Calculated properties

beta-zinc metaphosphate / DFT (r2SCAN) (remark: without LO-TO splitting) / maximum zone-center phonon frequency (no LO-TO splitting): 1326 cm⁻¹
TiO(IO<sub>3</sub>)<sub>2</sub> in Cmc2<sub>1</sub> / r2SCAN+rVV10 (remark: without LO-TO splitting) / maximum zone-center phonon frequency (no LO-TO splitting): 880 cm⁻¹
CaIrBO<sub>5</sub> in P-1 / DFT (r2SCAN) (remark: has imaginary modes; without LO-TO splitting) / maximum zone-center phonon frequency (no LO-TO splitting): 935 cm⁻¹
KNaGeO<sub>3</sub> in Pna2<sub>1</sub> / DFT (r2SCAN) (remark: without LO-TO splitting) / maximum zone-center phonon frequency (no LO-TO splitting): 850 cm⁻¹